Computed values

Calculations on MgI2/WSeS bilayer with HSE06 with r2SCAN's spin-orbit shift yield a calculated lower sheet's gap of 1.90 eV and a calculated upper sheet's gap of 4.25 eV.